First-principles data

LiPF6 (lithium hexafluorophosphate) (R-3, rhombohedral), +3% biaxial strain parallel to (0001) | PBE+D4 | CBM effective mass: 0.86 mₑ
MgCd3Zn3Se7 (R3m, rhombohedral), +4.5% biaxial strain in (0001), no Poisson relaxation | LDA | directional harmonic mean hole mass ⟨1/m_h*⟩⁻¹: 0.220 mₑ | strain energy E_s: 39.59 meV atom⁻¹ | mean in-plane stress (negative in compression): 5.119 GPa